First-principles data

We ran HSE06 on Co on Al's site in amorphous HfAl2O5 (mean over sites) (remark: this method failed its lab check; a learned potential made the glass) and found that its effective U for charge state 0 is 1.83 eV and its effective U for charge state -1 is 2.96 eV.
We ran HSE06 on Nb on Zr's site in amorphous Zr2Al2O7 (mean over sites) (remark: this method failed its lab check; a learned potential made the glass) and found that its effective U for charge state 0 is 0.80 eV.